First-principles data

BaPbTeO6 (P312); r2SCAN+D3(BJ); effective mass of electrons: 0.47 m0
FeIr4 (C2/m), -3% biaxial strain in the (001) plane, other dimensions held; hybrid DFT (HSE06); theoretical band-gap energy: 0.0 eV
WMo2Si2C5 (P3m1); DFT-LDA; theoretical band-gap energy: 0.0 eV
Li8Si (I4/mmm); DFT (r2SCAN); E_form: -0.1 eV per atom
Co2Pt2Ni3 (C2/m), +2.4% uniaxial strain along [010], other dimensions held; hybrid DFT (HSE06) (remark: doubtful: it relaxed to a cell whose proportions differ from the given one's by over 8%); net magnetization: 1.1 μ_B/atom
BaIn6Si2 (P4/mmm), on the lattice of BaIn6Al2; AM05; density of states N(E) averaged over approximately EF ± 0.2 eV: 0.520 states/eV per atom
SbB2NAs2 (Imm2), at 2 GPa; rev-vdW-DF2; density of states N(E) averaged over approximately EF ± 0.2 eV: 0.248 states/eV per atom
Rb2NaFeBr6 (Immm), spins parallel; DFT (PBEsol); net magnetization: 0.5 μ_B/atom
TiPt2SSe5 (Cm); rev-vdW-DF2 (remark: doubtful: the gap is so narrow that the bands may be crossed or inverted); theoretical Eg^dir: 0.309 eV
TiNiCuAl (P-3m1); SevenNet-0 (machine-learned potential); softest optical mode frequency at q = 0 (negative if unstable): 70.40 cm-1
C4Te6 (P21/c); r2SCAN+D3(BJ) (remark: doubtful: it includes the strain energy of another functional's geometry); E_form: 0.8 eV per atom
Ga7AlSe5S3 (P3m1), +0.75% biaxial strain in the (0001) plane; HSE06+D3; a-axis lattice constant: 3.720 Å; c: 32.41 Å; theoretical density: 4.301 g/cm3; nearest-neighbor distance averaged over all atoms: 2.416 Å; shortest Al–neighbor distance in the first coordination shell: 2.432 Å; distance from aluminum to the furthest atom in its first coordination sphere: 2.503 Å
SrNi2Si2 (I4/mmm); r2SCAN+rVV10; theoretical band-gap energy: 0.0 eV
RuP (Immm); hybrid DFT (HSE06); volume: 13 Å³ per atom
Y2LuScS6 (C2/m); DFT (r2SCAN) (remark: doubtful: it includes the strain energy of another functional's geometry); E_form: -2.3 eV per atom
WC-type NbN (P-6m2); PBEsol+DMFT; maximum PM-phase persistent d-shell moment: 0.000 μB; largest instantaneous d-shell magnetic moment: 1.567 μB